* alpha-quartz germania, aluminum–hydrogen complex (Al_Ge–Hᵢ), C1-symmetric defect with net charge 0: r²SCAN length of the defect's H-O bond 0.984 Å, d(H···O) from the defect H to the closest acceptor it faces 2.098 Å, ⟨d(Al–O)⟩ over 3 O neighbors of the defect Al 1.720 Å, net spin magnetic moment 0 Bohr magnetons
* HfO2 (Pca21), Sc on Hf's site next to interstitial H, charge 0, C1 symmetry: RPBE at r²SCAN's lattice length of the defect's H-O bond 0.977 Å, d(H···O) from the defect H to the closest acceptor it faces 2.034 Å
* anatase titania (I4₁/amd), yttrium–hydrogen complex (Y_Ti–Hᵢ), charge state 0, C1 symmetry, close to Cs: RPBE at r²SCAN's lattice length of the defect's H-O bond 0.977 Å, d(H···O) from the defect H to the closest acceptor it faces 2.107 Å